With AM05, we obtain for Li2LaScTe4 [#10] a formation energy of -1.26 eV/atom.
Calculations on Cd4STe3 [#25] with r²SCAN yield a formation energy of -0.61 eV/atom.
Calculations on MgHfRuRh [F-43m] with AM05 yield a formation energy of -0.57 eV/atom.
With MS1, we obtain for WTi3Si2Ge2 [#47] (remark: doubtful: it includes the strain energy of another functional's geometry) a formation energy of -0.28 eV/atom.
With HSE, we obtain for Pb3ZnSe2Te2 [#166] a formation energy of -0.45 eV/atom.
With r²SCAN+rVV10, we obtain for Ti4Mo3Ir [Pmmm] a formation energy of -0.34 eV/atom.
With HSE, we obtain for SrZrPd2 [P4/mmm] (remark: doubtful: it includes the strain energy of another functional's geometry) a formation energy of -0.70 eV/atom.
Calculations on NbAu [#51] with DFT-LDA yield a formation energy of -0.18 eV/atom.
With optB88-vdW, we obtain for Ti3Pt2CoAl3 [#189] a formation energy of -0.81 eV/atom.
With GGA-PBEsol, we obtain for In7AlP8 [#160] a formation energy of -0.24 eV/atom.
With optB88-vdW, we obtain for ZrPtRuZn [#216] (remark: doubtful: it includes the strain energy of another functional's geometry) a formation energy of -0.65 eV/atom.
Calculations on rutile-type CaCl2 with PET-OMAD-S (machine-learned potential) yield a formation energy of -2.45 eV/atom. Experiment gives CaCl2 (Pnnm) a formation enthalpy of -796.2 kJ/mol (298 K).
Calculations on MgMo2Si2 [#127] with PET-OMat-S (machine-learned potential) yield a formation energy of -0.31 eV/atom.
Calculations on SrYB2O6 [R-3] with r²SCAN yield a formation energy of -2.93 eV/atom.
With DFT-LDA, we obtain for TaW2MoP4 [#38] a formation energy of -0.73 eV/atom.
With rVV10, we obtain for MgWSe4 [#15] a formation energy of -0.43 eV/atom.
Calculations on LaPdAgGa2 [#119] with GGA-PBEsol yield a formation energy of -0.60 eV/atom.
With r²SCAN, we obtain for CdSrBiAsO6 [R3] a formation energy of -1.67 eV/atom.
Calculations on MgTi3C [Pm-3m] with HSE (remark: doubtful: it includes the strain energy of another functional's geometry) yield a formation energy of -0.40 eV/atom.
With DFT-LDA, we obtain for AuAg3 [#25] a formation energy of -0.03 eV/atom.
Calculations on La2GaZn2Ge [P-6m2] with r²SCAN yield a formation energy of -0.68 eV/atom.
Calculations on KIF2 [#194] with DFT-LDA yield a formation energy of -2.14 eV/atom.
With r²SCAN, we obtain for ScSi [#62] a formation energy of -0.88 eV/atom.
Calculations on Ga2S5 [#12] with r²SCAN+rVV10 yield a formation energy of -0.51 eV/atom.